First-principles data

With PBEsol, we obtain for CsRbPb2Br6 (space group P4/mmm) a calculated electronic band gap of 1.4 eV.
Calculations on AlCu4 (space group I4/m, no. 87) with PET-OMat-S (machine-learned potential) yield a mean atomic volume of 12 Å³/atom.
Calculations on α-OsP4(010) (space group P21/c, no. 14) (d_slab = 4.7 Å) with r2SCAN+SOC yield an E_vac − E_CBM of 5.1 eV.
Calculations on the neutral point defect V_Ni (next to 4 Co, 2 Cu and 6 Ni) in Cu3Ni4Co (space group P2/m, no. 10) (periodic cell with 32 atoms) with HSE06 yield a N(E) within ~0.4 eV of E_F of 0.253 states/eV per atom and a maximum site-projected spin moment of 2.126 μB.
Calculations on Nb substituting for Ti (10-fold site) in Ti2PtNiSi2 (space group R3m) (1 in 8) with r2SCAN+SOC (remark: doubtful: it includes the strain energy of another functional's geometry) yield an energy of substitution of 1.3 eV.
Calculations on NbTiHf2N4(100) (space group I-4m2, no. 119) (d_slab = 4.4 Å) with r²SCAN yield a WF of 2.5 eV.
Calculations on In2ZnPdPt2Hf3(010) (space group Amm2, no. 38) (d_slab = 19.3 Å) with vdW-DF-cx yield a N(E) within ~0.2 eV of E_F of 0.571 states/eV per atom.
With LDA, we obtain for Ag5SnP2Se8 (space group P1) (middle pair) a calculated maximum gap around the Fermi energy of 0.768 eV and a calculated energy gap between occupied and unoccupied states of 0.768 eV.
With HSE06, we obtain for ZnCdSeTe(010) (space group Cc, no. 9) (d_slab = 12.9 Å) a calculated lowest direct bandgap of 2.216 eV.
Calculations on Pd2Ca4N(100) (space group I4/mmm, no. 139) (d_slab = 7.0 Å) with PBEsol (remark: doubtful: the k-mesh, or the interpolation on it, may be too coarse) yield a N(E) within ~0.2 eV of E_F of 0.360 states/eV per atom.
With PET-OMat-S+D3(BJ) (machine-learned potential), we obtain for Al4P3As(11-20) (space group P3m1, no. 156) (d_slab = 7.8 Å) a surface energy σ of 1.0 J/m².
Calculations on PtCaP(001) (space group P213, no. 198) (d_slab = 9.3 Å) with PET-OMat-S (machine-learned potential) yield a surface energy σ of 0.9 J/m².